DFT results

crystal & space group & case & theory & remark & compression modulus [GPa] \\
\hline
monoclinic Ca$_{5}$Cd & C2/m & - & hybrid DFT (HSE06) & doubtful: it relaxed to a cell whose proportions differ from the given one's by over 8% & 19 \\
cubic FeMnMoZn & F-43m & on the lattice of MoMnFeAl & DFT-PBEsol & - & 241 \\
tetragonal CrIr$_{2}$Ni$_{9}$ & P4/mmm & - & DFT (r2SCAN) & - & 216 \\
tetragonal Nb$_{4}$PdPt$_{5}$ & P4/mmm & - & PET-MAD-S 1.6 (machine-learned potential) & - & 204 \\